formula  space group  system  functional  nearest-neighbour distance of Sn in the bulk, charge state 0 [Å]  Löwdin charge of Sn in the bulk, charge state 0 [e]  relaxation volume in the bulk, charge state 0 [Å3]
SiC  F-43m  Sn on Si's site at the Si core of the 90° Shockley partial, Burgers vector 1/6⟨112⟩, line along ⟨110⟩, glide plane (111), core structure: glide set, with the double-period reconstruction, one defect per 12.3 Å of line  r²SCAN  2.09  1.09  9.6